{"compound": "TiPt₂Zn", "space_group": "Pmmn, #59", "method": "r²SCAN", "formation energy per atom [eV atom⁻¹]": -0.9}